First-principles data

compound; symmetry; case; method; remark; result
Si0.5Ge0.5(100)-(2×1), with one H on each dimer atom; -; etch step F2(g) → 2 F (together on its neighbour Si), with the surface's Ge-Si and Si-H parted, and Ge-H formed (the first reaction of F2 near the Ge-Si dimer bond of (*Si)2(*SiH)GeH), at a site where one Ge atom starts bonded to H at 1.54, Si at 2.40, Si at 2.41, Si at 2.44 Å, 1.22 nm² cell; r2SCAN+rVV10; "one random arrangement of the alloy; other bonds change too"; zero-point contribution to the reaction energy, referenced to the separated reactants and taken to the product 0.06 eV
ordered In0.75Al0.25As; P-43m, cubic; substitutional Pd on the Al site (PdAl), chemically ordered alloy; r2SCAN+rVV10; this charge state isn't settled; "closest palladium–arsenic distance, charge state +1 2.41 angstrom; off-center displacement of Pd (charge state +1) 0.23 angstrom; closest palladium–arsenic distance, charge state 0 2.42 angstrom; off-center displacement of Pd (charge state 0) 0.25 angstrom; closest palladium–arsenic distance, charge state -1 2.44 angstrom; off-center displacement of Pd (charge state -1) 0.16 angstrom"